First-principles data

Formula; Symmetry; Case; Method; Density of states within about 0.2 eV of the Fermi level [states/eV per atom]; Mean Fermi velocity [10⁵ m/s]; Mean in-plane stress, positive in tension [GPa]
Zn₃Al; C2/m; biaxially strained by +2% in the (010) plane, cell otherwise fixed; DFT-HSE06; 0.271; 14.42; 2.839